Calculations on an O substitutional on N ($\mathrm{O_{N}}$) (site 1 of 6) in YAl$_3$In$_2$N$_6$ (yttrium aluminum indium nitride) (P3m1, trigonal) (1 in 24) with PBEsol yield a lattice parameter along the a axis of 3.102 Å, a lattice constant c of 15.37 Å, an avg. dopant–NN distance (6 neighbors) of 2.267 Å and an atomic volume change ΔΩ/Ω$_0$ of -0.348 %.
Calculations on the Ga$_2$NP(11-20) surface (P3m1, trigonal) (7.0 Å film) with PBEsol yield a VBM depth below vacuum of 5.33 eV.
With BLYP, we obtain for the (10-10) surface plane of Cu-Zn compound Cu$_5$Zn (P-3m1, trigonal) (6.6 Å film) a workfunction of 4.07 eV.
With PBE, we obtain for a neutral In-on-As antisite in In4Sb2AsP (P-42m) (32-atom cell, from the pure elements) (remark: doubtful) a formation enthalpy of 1.36 eV.
Calculations on ScInGa$_2$O$_6$ (scandium indium gallium oxide) (R3, rhombohedral) with PBEsol yield a V/N of 11.0 A^3/atom.
Calculations on In5P4As (R3m) with MACE-MPA-0 (machine-learned potential) yield an enthalpy of formation of -0.23 eV atom⁻¹.
With r2SCAN, we obtain for a two-dimensional crystal of ordered InSe$_{0.5}$S$_{0.5}$ (P-3m1, trigonal) (1 layer) (remark: doubtful) a VBM depth below vacuum of 6.41 eV.
With LDA, we obtain for the (0001) surface plane of Mo-Ru compound MoRu$_3$ (P6$_3$/mmc, hexagonal) (12.9 Å film) a workfunction of 5.02 eV.
With HSE06, we obtain for the bronze-phase titanium dioxide(100) surface (17.3 Å film) a conduction band minimum below the vacuum level of 4.09 eV. Experiment gives TiO2 (phase not stated) an electron affinity of 4 eV.
Calculations on an As substitutional on Se ($\mathrm{As_{Se}}$) (site 2 of 3) in ordered WS$_{0.5}$Se$_{1.5}$ (P3m1, trigonal) (1 in 12) with LAK yield a calculated largest gap near E$_F$ of 0.939 eV and a calculated highest occupied to lowest unoccupied eigenvalue gap of 0.000 eV.
Calculations on a neutral O interstitial in Ba2CoO4 (Pnma) (28-atom cell, from the pure elements) with PBEsol (remark: not the ground state) yield a formation enthalpy of 0.29 eV.
Calculations on the (100) surface of KHg2 (Imma) (10.2 Å film) with PBEsol yield a surface energy per unit area of 0.32 J/m^2.